Simulation summary

## amorphous SiO2 with 4.1 OH per nm², band of the Si-O stretch of O bonded to Hf and Si (mixed with the Hf-O stretch of O bonded to Hf and Si; motion of the slab's own bonds; one mode per cell) at the reacting site before the step O-H* + O-HfBr3* → (O)2HfBr2* + HBr (earlier: HfBr4 binds at O-H and loses Br as HBr), 1.5 nm² cell
DFT-PBEsol results
remark: one small patch, and a learned potential made the glass
mean internuclear distance r of the bonds taking part in the stretch: 1.600 Å

## polar Pca2₁ phase of HfO<sub>2</sub> with 6.25 cat.% In and compensating vacancies on 1.56% of O sites, (111)-oriented film at +2% epitaxial strain, biaxial, one Hf<sub>30</sub>In<sub>2</sub>O<sub>63</sub> special quasirandom structure, uniform switching in which polar layers become spacers and vice versa
r²SCAN+rVV10 results
remark: another path to the same state is lower
average volume per cation in the transition-state structure: 35.49 Å^3
calculated band gap (at the transition state): 3.92 eV

## O-doped wurtzite AlN with O on 6.25% of anion sites and charge-compensating vacancies on 2.08% of cation sites, (0001) epilayer, biaxial strain ε<sub>∥</sub> = -3%, cell contents Al<sub>47</sub>N<sub>45</sub>O<sub>3</sub>
r²SCAN+rVV10 results
d<sub>mean</sub>(N), bond length: 1.857 Å

## V_O near the interface of an amorphous Al<sub>2</sub>O<sub>3</sub> layer on bixbyite In<sub>2</sub>O<sub>3</sub>(001), d = 4.1 Å from interface 2 into a-Al<sub>2</sub>O<sub>3</sub>, local coordination 3 × Al
DFT-r2SCAN results
remark: one site in one model; shallow levels aren't counted; a nearby site is lower; a lower state of another sort isn't counted; a lower structure may be missing
most stable charge state from the valence-band maximum to the conduction-band minimum of bixbyite In<sub>2</sub>O<sub>3</sub>: 2 e

## molybdenum phosphide [P-6m2], Bi diffusion by exchange with a vacancy, substituting for P, as a complex with a vacant P site
optB86b-vdW on r²SCAN geometries results
remark: not checked against measurements; activation energies built on it missed their lab check
E<sub>m</sub> in the (001) plane: 2.52 eV
upper limit on the migration energy for diffusion in all three dimensions: 3.66 eV
maximum saddle-point energy of the dopant-moving jumps, with the lowest dopant–vacancy pair as zero: 2.52 eV

## silicon carbodiimide nitride [Aea2, no. 41], carbon-site erbium
G0W0@r²SCAN + r²SCAN relaxation energies results
remark: a charge may not be stable; the host's gap may be too narrow; not converged with the cell's size; not checked against measurements; 4f levels left out
(+2/+1) defect level above the top of the valence band: 2.31 eV
(+1/0) defect level above the top of the valence band: 2.56 eV

## InSb (F-43m) with Se on 6.25% of the Sb sites (9.0×10²⁰ cm⁻³), periodic array of neutral dopants, at the undoped r2SCAN+rVV10 lattice
DFT-r2SCAN results
remark: the same calculation in HSE06 missed its lab check
spin-orbit-induced relative change in m*<sub>opt</sub> of the undoped host at equivalent rigid-band electron doping: 1 %

## perovskite CaTiO<sub>3</sub>:La,Sc (4 La_Ca + 4 Sc_Ti per 8 f.u.), 1 SQS cell, unstressed, sp. gr. P1, a<sub>pc</sub> ≤ b<sub>pc</sub> ≤ c<sub>pc</sub>, monodomain, 0 K, const. strain
DFT-PBEsol results
remark: the same calculation in r2SCAN+rVV10 missed its lab check; the perovskite cell's tilts and polarity may come from its cation order; seems to include a switch that may be irreversible; the cell is polar, so this may be a frozen ferroelectric's response; r2SCAN+rVV10 overestimates undoped CaTiO3's permittivity
large-signal ε<sub>r</sub> (E ∥ b, ±1 MV/cm): 90.0
ΔP<sub>b</sub> at 1 MV/cm (stiffer polarity): 4.43 μC/cm²
W<sub>st</sub> (1 MV/cm, E ∥ b, stiffer sense): 2.06 J/cm³
ΔP<sub>b</sub> from 0 to 1 MV/cm (E ∥ b, softer sense): 11.32 μC/cm²
energy-storage density W at E = 1 MV/cm (E ∥ b, softer polarity): 3.21 J/cm³

## non-crystalline Ga<sub>2</sub>O<sub>3</sub>, reaction Ga-O + H2 → Ga-H + H-O of one molecule with one Ga-O bond, final state of the reaction at one typical site: 1.87 Å bond, attacked Ga with 4 O neighbors, leaving O with 3 Ga neighbors, angles to the bond 111° and 121°
r²SCAN+rVV10 results
remark: a learned potential made the glass; other bonds change too; reducing the cations instead may be far more favourable
net atomic charge on the attacked Ga (Bader): 1.86 e
net atomic charge of the leaving O from Bader analysis: -1.32 e
Bader charge q of the attacking H from the incoming molecule: -0.48 e
AIM charge on the hydrogen atom being transferred: 0.64 e

## MFM capacitor at 0 V (ferroelectric: Pca21 Hf<sub>0.5</sub>Zr<sub>0.5</sub>O<sub>2</sub> (111), both electrodes: Rh (111)), 6 cation planes thick, ordered alloy, fcc Rh strained to fit the film, abrupt single-domain model, polarization counted from cubic fluorite, with 1/2 O removed for each outermost cation at its top interface, polarized toward the top interface
TASK on r²SCAN+rVV10 geometries results
remark: the same calculation in HSE06 missed its lab check
electron injection barrier at the electrode from which the polarization points away: 2.38 eV
Φ<sub>n</sub> (P pointing toward the interface): 2.24 eV
φ<sub>Bp</sub> at the interface where P points from the electrode into the film: 2.94 eV
hole SBH at the interface on the head side of the polarization vector: 3.09 eV

## bare Rh(111) surface, ordered monolayer of the thiol C2H6S (R-SH → RS* + ½ H2, R = ethyl), surface density 4.02 molecules per nm², 1 in each cell
optB88-vdW on rev-vdW-DF2 geometries results
remark: not checked against measurements
energy change per molecule on reaction of the gas with the uncoated surface (negative if energy is released): -2.05 eV

## first intermediate in the aqueous cleavage of the Ge-O bond of Ge(OH)3-OSiH3 (a cluster model of SiGe's oxide) by HF, 4 further explicit waters, etchant at 1 mol/L, associative path; at this point: adduct
B3LYP-D4/C-PCM results
Ge-O bond distance (bond to the leaving group): 1.869 Å
germanium–fluorine distance in the new bond: 1.899 Å
angle between the newly formed bond and the leaving-group bond: 178 degrees